DFT results

α-cristobalite SiO₂(101) surface with 4.9 single silanols/nm², etch step (*O)2SiF2 + CH2F2(g) → (*O)SiF3 + *OCH2F (CH2F2 breaking the Si-O back bond; once the site has reacted with 1 HF), 1.63 nm² cell / rev-vdW-DF2//r2SCAN+rVV10 (remark: r2SCAN+rVV10 missed its lab check on barriers) / energy barrier from the adsorbed reactants to the transition state 2.20 eV / barrier height relative to the separated reactants 1.92 eV / reverse barrier height 1.95 eV / overall Ea (max. rise from any state to a later state) 2.20 eV
otherwise H-saturated 4H-SiC(000-1), reaction SiCl2(g) + CH3* → CH2(SiHCl2)* (insertion in a surface bond) at a surface C atom, a neighbouring C bears H, 0.98 nm² cell / r2SCAN+rVV10 (remark: not checked against measurements) / activation barrier from the adsorbed state 1.76 eV / transition state energy with respect to the isolated reactants 1.40 eV / activation energy of the reverse reaction 3.04 eV / energetic span of the reaction path (largest rise from any state to a later one) 1.76 eV
otherwise H-covered Si(111), reaction CH3* + H* → CH4(g) (recombinative desorption) at two neighbouring top atoms (Si-CH3 and Ge-H), 1.15 nm² cell / rev-vdW-DF2//r2SCAN+rVV10 (remark: r2SCAN+rVV10 missed its lab check on barriers; a state with two lone dangling bonds may have a lower, spin-polarized form) / E_act 2.59 eV / reverse activation energy from the adsorbed products 0.89 eV
bare TiN(100), reaction [C5H7O2]* + Ru(C6H6)(chd) → [C5H7O2]Ru(C6H6)* + chd (Ru(C6H6)(chd) = (benzene)(1,3-cyclohexadiene)ruthenium) at a full inhibitor layer of acetylacetone (enol) (bound by Hacac → C5H7O2* + ½ H2; 3.4 per nm²), 1.78 nm² cell / rev-vdW-DF2//r2SCAN+rVV10 (remark: not checked against measurements; from a constrained structure, not a true saddle; its electronic state is in doubt) / Ea from the adsorbed state 5.51 eV
amorphous Al2O3 with 7.2 OH per nm², reaction OH* + AcOH → OAc* + H2O (AcOH = acetic acid), 1.11 nm² cell / optB88-vdW//r2SCAN+rVV10 (remark: r2SCAN+rVV10 missed its lab check on barriers; includes a surface proton's move; one patch of a glass that a learned potential made; the slab has a lower form) / Ea from the adsorbed state 0.53 eV
Ti(0001) with 0.8 F per nm² on its terrace, etch step *TiF3 + *F → TiF4(g) (the Ti is an adatom, and takes F from the terrace), 1.19 nm² cell / rev-vdW-DF2//r2SCAN+rVV10 (remark: not checked against measurements; a higher saddle may lie on the way; its electronic state is in doubt; r2SCAN+rVV10's magnetism here may be an artefact) / E_act 0.64 eV / reverse activation energy from the adsorbed products 0.16 eV / max_(i<j) (Ej − Ei) along the reaction path, including desorption 4.09 eV
Si(111) with every top Si atom bearing a single H, etch step (*Si)GeBr3 + H(g) → *Si• + GeHBr3(g) (H• breaking the last Ge-Si back bond, from the Ge side), 1.15 nm² cell / HSE06-D3(BJ)//r2SCAN+rVV10 (remark: this method missed its lab check on barriers; its electronic state is in doubt; semilocal DFT tends to lower or remove radicals' barriers; the saddle covers only a later part of the step) / ΔE‡ relative to the initial state 0.03 eV / max_(i<j) (Ej − Ei) along the reaction path, including desorption 0.59 eV
hydroxylated m-ZrO₂(-111) with 4.5 bridging OH groups per nm², reaction O-H* + O-Zr(NMe2)3* → (O)2Zr(NMe2)2* + HNMe2 (later ligand exchange; following O-H* + Zr(NMe2)4 → O-Zr(NMe2)3* + HNMe2; the grafted Zr is bonded to two O of the surface), 1.33 nm² cell / HSE06-D3(BJ)//r2SCAN+rVV10 (remark: r2SCAN+rVV10 missed its lab check on barriers) / E_act 1.26 eV / reverse activation energy from the adsorbed products 0.61 eV